compound & space group & case & theory & remark & result \\
\hline
a-In-Zn-O (cation ratio In:Zn = 1:5) & - & Zn atom (with a share of the trapped electrons; neighbours O at 1.95, 1.97 and 1.99 Å; nearest metal Zn at 2.63 Å; 2.49 Å from the defect) at interstitial H (charge -1; as a hydroxyl; nearest metals Zn at 2.4 Å, Zn at 2.5 Å, Zn at 2.5 Å, Zn at 2.6 Å and Zn at 2.7 Å) & DFT-r2SCAN & such values missed their lab check; a learned potential made the glass; metals trap two of the electrons, and in HSE06 such forms are almost never as stable as charge +1; includes a lasting rearrangement of the glass; the sign means little, as η is near 1 & quadrupole coupling C_Q of ⁶⁷Zn 7.7 MHz; field-gradient asymmetry η 0.98 \\
hydrogenated amorphous carbon (a-C:H) with 36% H (modelled as C96H54) & - & one Xe atom, at one cell's bottleneck, in a ring of 17 C atoms, centred 1.47 Å from the nearest atom of the undisturbed glass, closest contact Xe to H 2.27 Å & r2SCAN+rVV10 & the glass is a bond-switching model & length of the hop over the barrier 7.6 Å; largest net move of an atom of the glass in the hop over the barrier 1.5 Å; barrier of that single hop from its shallower side (at coarser settings) 3.01 eV; barrier of that single hop from its deeper side (at coarser settings) 3.92 eV \\
SiF2(NCO)⁻ + F dissociation channel of electron attachment to an isolated SiF3(NCO) molecule & - & - & ωB97M-V//ωB97X-D3(BJ) & not checked against measurements & thermochemical threshold energy at 0 K 4.33 eV \\
F_O in amorphous In-Ga-Zn-O (In:Ga:Zn = 1:2:1) & - & O site originally coordinated by three Zn at 1.93, 1.94 and 2.01 Å and one Ga at 2.02 Å & HISS & a learned potential made the glass; not checked against measurements; one site in one model & transition level below conduction band (+1/-1) -0.57 eV \\
an isolated pair of neutral Cl and Pd atoms & - & lowest electronic state found, relative to the separate atoms & scalar-relativistic r2SCAN & not checked against measurements & interaction energy (2 Å apart) -2.778 eV \\
a-Ga-Zn-O (cation ratio Ga:Zn = 1:5) & - & Zn atom (bonded to 4 O at 1.90 to 2.01 Å) (the higher in coupling of 2 such), melt-quench model no. 2, without defects & LAK on r2SCAN geometries & such values missed their lab check; a learned potential made the glass & quadrupole coupling C_Q of ⁶⁷Zn -12.7 MHz \\
gas-phase reaction Si(CH3)3(N(CH3)2) + Si(NH2)4 → Si(CH3)3(NH2) + Si(NH2)3(N(CH3)2) & - & second reactant: a molecular model of an amino group; surface modeled: silicon nitride & r2SCAN-D4//ωB97X-D3(BJ) & not checked against measurements & reaction enthalpy at 298 K 2.8 kJ/mol \\
O diffusion into the Si-terminated (112) surface of tetragonal WSi2 & - & 1.2 oxygen atoms nm⁻², surface to subsurface (depth ≤ 2.15 Å), most stable site in each region & BEEF-vdW + harmonic transition-state theory on rescaled rev-vdW-DF2 geometries and vibrations & not checked against measurements & log10 of the rate constant in s⁻¹ (200 °C) -17.4; log10 of the rate constant in s⁻¹ (300 °C) -12.1; log10 of the rate constant in s⁻¹ (400 °C) -8.4 \\
TiCl4 on the 0.25 ML hcp-O (2×2) precovered Ru(0001) surface & - & 0.99 intact molecules per nm² & r2SCAN+rVV10 & partly dissociated, with a bond stretched by over 18%; at best metastable, as a reacted form is lower in r2SCAN+rVV10; a bond of the surface opens & deformation energy of the surface 2.74 eV; deformation energy of the adsorbate 3.54 eV; interaction energy of the deformed adsorbate and surface -9.15 eV; nonlocal dispersion term of the adsorption energy -0.78 eV; zero-point energy change on adsorption 0.02 eV; highest harmonic wavenumber of the adsorbate 785 cm-1 \\
gas-phase silylation Rh(C2H4)2Cp + SiH4 → Rh(C2H4)2(SiH3) + CpH & - & - & ωB97X-D3(BJ) & - & transition-state entropy at 298 K and 1 bar (relative to the separated reactants, singlet path, step 2 of 2) -148.8 J/(mol K); zero-point contribution to the transition-state enthalpy (relative to the separated reactants, singlet path, step 2 of 2) -3.4 kJ/mol \\
clean (110) surface of tungsten & - & trichloro(cyclopentadienyl)hafnium adsorbed on a full inhibitor layer of acetic acid (bound by AcOH → C2H3O2* + ½ H2; 7.4 per nm²), less one molecule per cell,, A = 1.48 nm² per cell & rev-vdW-DF2//r2SCAN+rVV10 & not checked against measurements; a better pose may have been missed & molecular adsorption energy (negative if bound) -0.35 eV \\
tetragonal P42/nmc Hf0.5Zr0.5O2 with Ba substituting 3.12% of the cation sites and charge-compensating vacancies on 1.56% of the O sites & - & film constrained in plane to the (001) net of the polar phase, biaxially strained by 0%, own lowest-energy orientation, alloy modeled by one Zr16Hf15BaO63 SQS & r2SCAN+rVV10 & not checked against measurements; the tetragonal cell is distorted, and is tetragonal only on average & mean optical permittivity 4.87 \\
water-induced splitting of the Si–N linkage of Si(NH2)2F-NHSiH3 (a molecular model of silicon nitride) in aqueous media & - & no further explicit waters, etchant at 1 mol/L, associative path & LC-ωPBE-D3(BJ)/SMD//B3LYP-D4 & this method missed its lab check & Gibbs energy of the reactant complex relative to the separated reactants (25 °C) 9.8 kJ/mol; Gibbs energy of the first transition state relative to the separated reactants (Si-O forms and H transfer, 25 °C) 86.1 kJ/mol; Gibbs energy of the first intermediate relative to the separated reactants (adduct, 25 °C) -30.8 kJ/mol; Gibbs energy of the second transition state relative to the separated reactants (H transfer, 25 °C) 83.1 kJ/mol; Gibbs energy of the second intermediate relative to the separated reactants (adduct, 25 °C) 35.9 kJ/mol; Gibbs energy of the third transition state relative to the separated reactants (Si-N breaks, 25 °C) 43.4 kJ/mol \\
Ir & Fm-3m & B migration by the interstitial mechanism & RPBE on rescaled r2SCAN geometries & the same calculation in r2SCAN missed its lab check on diffusivities & migration barrier for diffusion in three dimensions (without zero-point energy) 2.22 eV; migration barrier for diffusion in three dimensions (with zero-point energy from r2SCAN) 2.20 eV \\
amorphous HfO2 film surface with an areal OH density of 6.7/nm² & - & HfI4 adsorbed on a full inhibitor layer of trimethoxy(propyl)silane (bound by Si(nPr)(OMe)3 + H* → SiC5H13O2* + CH4O; 2.5 per nm²), surface cell area 1.19 nm², p = 10 Pa & transition-state theory on HSE06-D3(BJ)//r2SCAN+rVV10 & not checked against measurements; one patch of a glass that a learned potential made; with estimated vibrations & log10 of the equilibrium fractional coverage by the intact molecule, ignoring reactions (250 °C) -7.4 \\
the aqueous conversion of [Fe(C2H4NO2)2(H2O)2]⁺ (octahedral, sextet, ligand bound by 2 amine N and 2 carboxyl O) to [Fe(C2H4NO2)(C2H5NO2)(OH)(H2O)3]⁺ (octahedral, sextet, ligand bound by 1 amine N and 1 carboxyl O, protonated at amine N) & - & balanced by liquid water; ligand, in any protonation state: glycinate & PBE0-D3(BJ)/SMD//B3LYP-D4 with no outer waters & not checked against measurements & standard Gibbs energy change at 25 °C 29.7 kJ/mol \\
hydroxylated rutile SnO2(110), with 4.7 terminal OH and 4.7 bridging OH per nm² & - & reaction O-H* + SnCl4 → O-SnCl3* + HCl (first ligand exchange), 1.29 nm² cell & ωB97M-V//r2SCAN+rVV10 & r2SCAN+rVV10 missed its lab check on barriers; a higher saddle may lie on the way; no saddle was found; sensitive to the slab's thickness & activation barrier (from the adsorbed state) 1.22 eV; overall barrier (largest rise from any state to a later one, desorption included) 1.22 eV \\
gas-phase dissociative ionization e⁻ + GeCl2(NEtMe) → GeCl(NEtMe) + Cl⁺ + 2 e⁻ & - & - & r2SCAN-D4//ωB97X-D3(BJ) & not checked against measurements & thermochemical threshold energy at 0 K 15.24 eV \\
adsorbed OSiO on Rh(211) & - & - & optB88-vdW//rev-vdW-DF2 & the same calculation in rev-vdW-DF2 missed its lab check & formation energy (against H2O(g), SiH4(g) and H2(g)) -2.81 eV \\
gas-phase reaction Co(acac)(cod) + H2 → CoH(cod) + Hacac & - & acac: acetylacetonato, cod: 1,5-cyclooctadiene & PBE0-D3(BJ) & not checked against measurements; a ground state's spin is unsure & reaction enthalpy at 298 K 172.4 kJ/mol; reaction entropy at 298 K and 1 bar 83 J/(mol K) \\
third transition state in the aqueous cleavage of the Si-O bond of Si(OH)3-OGa(OH)2(H2O) (a cluster model of a silicate of Ga) by water (helped by H3PO4) & - & 3 further explicit waters, etchant at 1 mol/L, associative path; at this point: 2 H transfers & ωB97M-V/SMD//B3LYP-D4 & - & Si-O Wiberg bond order (bond to the leaving group) 0.54; intrinsic atomic orbital charge on the central Si 1.88 e; intrinsic atomic orbital charge on the leaving O -0.82 e \\
4H-SiC & P63mc & Fe on Si's site, in its lowest form at each charge & DD-r2SCAN & the spin is unsure; not checked against measurements & relaxation volume (charge +1, Fermi level at the valence band top) 2.2 Å³; relaxation volume (charge +1, Fermi level at the conduction band bottom) 2.7 Å³; slope of the formation energy with tensile biaxial strain in the (001) plane (charge +1, Fermi level at the valence band top) -25 meV/%; slope of the formation energy with tensile strain under uniaxial stress along [100] (charge +1, Fermi level at the valence band top) -10 meV/% \\
overlayer of SiH3 on the TiSi2(131) slab terminated by both Si and Ti atoms (Strukturbericht C54, bulk axes a < b < c) & - & in-plane cell area 1.11 nm² & optB88-vdW//rev-vdW-DF2 & not checked against measurements & mean formation energy per adsorbate (0.9 per nm², against SiH4(g) and H2(g)) -1.31 eV; mean formation energy per adsorbate (1.8 per nm², against SiH4(g) and H2(g)) -1.23 eV; mean formation energy per adsorbate (2.7 per nm², against SiH4(g) and H2(g)) -1.15 eV; mean formation energy per adsorbate (3.6 per nm², against SiH4(g) and H2(g)) -0.99 eV; mean formation energy per adsorbate (4.5 per nm², against SiH4(g) and H2(g)) -0.90 eV; mean formation energy per adsorbate (5.4 per nm², against SiH4(g) and H2(g)) -0.85 eV \\
amorphous Ga-Zn oxide (Ga:Zn = 5:1) & - & Ga atom (with a share of the trapped electrons; neighbours O at 1.88, 1.90 and 1.91 Å; nearest metal Ga at 2.44 Å; 1.65 Å from the defect) at an O vacancy (charge 0; the missing O was bonded to 3 Ga; nearest metals Ga at 1.5 Å, Ga at 1.6 Å, Ga at 2.2 Å, Ga at 3.4 Å and Ga at 3.7 Å) & DFT-r2SCAN & a learned potential made the glass & gain of s electrons in the atom's sphere (relative to the same atom without the defect) 0.11 \\
5-atom manganese nucleus on the graphene surface & - & without surface reaction & r2SCAN+rVV10 & this method missed its lab check; the flat form may be barely stable, or a saddle & energy of the heaped or upright form less the flat-lying form -1.17 eV \\
dissociative electron attachment to gas-phase RuCl2Br2 yielding Cl⁻ and RuClBr2 & - & - & B2GP-PLYP-D3(BJ)//ωB97X-D3(BJ) & not checked against measurements & thermochemical threshold energy at 0 K -0.77 eV \\
elementary step CH3N* + * → CH3* + N* on Al3Ti(110) with Al termination & - & - & harmonic transition-state theory on optB88-vdW//rev-vdW-DF2 & the same calculation in rev-vdW-DF2 missed its lab check on barriers & log10 of the forward rate constant in s⁻¹ (200 °C) -4.6; log10 of the forward rate constant in s⁻¹ (300 °C) -1.4; log10 of the forward rate constant in s⁻¹ (400 °C) 0.9; log10 of the backward rate constant in s⁻¹ (300 °C, per site at unit coverages) -2.9 \\
gas-phase dipolar dissociation e⁻ + Mg(OAc) → Mg⁺ + OAc⁻ + e⁻ & - & - & r2SCAN-D4//ωB97X-D3(BJ) & not checked against measurements & thermochemical threshold energy at 0 K 8.09 eV \\
otherwise H-covered Si(001)-2×1 & - & reaction SiH3CH3(g) → SiH3* + CH3* (dissociative adsorption; SiH3 goes to the Ge atom and CH3 to the Si atom) at neighbouring atoms of two dimers in one row (bare Si and bare Ge), 2.36 nm² cell & r2SCAN+rVV10 & - & length of the new Si-Ge bond in the product 2.37 Å; length of the new C-Si bond in the product 1.89 Å \\
Ga2O3 in the amorphous state & - & O atom (bonded to 3 Ga; 3.80 Å from the defect) at an O vacancy (charge 0; the missing O was bonded to 3 Ga; nearest metals Ga at 1.2 Å, Ga at 1.9 Å, Ga at 2.5 Å, Ga at 3.3 Å and Ga at 3.4 Å) & LAK on r2SCAN geometries & such values missed their lab check; a learned potential made the glass; includes a lasting rearrangement of the glass & quadrupole coupling C_Q of ¹⁷O 3.37 MHz \\
wurtzite Al0.333Ga0.667N, 180° domain wall, (10-10) wall plane & - & IDB*-type inversion domain wall (zigzag), one random occupation of a 216-site cell & HSE06 on r2SCAN+rVV10 geometries & not checked against measurements & wall energy 307 mJ/m²; mean barrier for the wall to move one step, held flat 561 mJ/m² \\
clean (111) surface of copper & - & tricarbonyl(trimethylenemethane)ruthenium adsorbed on a full inhibitor layer of 1-octanethiol (bound by OctSH → C8H17S* + ½ H2; 6.1 per nm²), less one molecule per cell,, A = 1.48 nm² per cell & r2SCAN+rVV10 & not checked against measurements & molecular adsorption energy (negative if bound) -0.58 eV \\